First-principles data

Task: estimate the r2SCAN+U result for WP3O9 (Cc).
Answer: bulk modulus 52 GPa

Q: What does r²SCAN give for BaCuOsO5 (#15)?
A: The nearest neighbours (Os–O) is 1.88 Å, the nearest neighbours (Cu–O) is 1.92 Å and the nearest neighbours (Ba–O) is 2.62 Å.